First-principles data

We ran r2SCAN meta-GGA on Ti₄AgIn₃ (space group I4/mmm) and found that its mean ε2 over 800–2500 nm (interband only, no Drude term) is 34.

We ran r2SCAN meta-GGA on FeRh4ZnGa2 (space group P4/mmm) and found that its mean ε2 over 800–2500 nm (interband only, no Drude term) is 22.

We ran r2SCAN meta-GGA on FePd₃ (space group I4/mmm) and found that its mean ε2 over 800–2500 nm (interband only, no Drude term) is 45.

When Rh₂ZnGa₂ (space group P4/mbm) is calculated with r2SCAN meta-GGA, the mean ε2 over 800–2500 nm (interband only, no Drude term) is 19.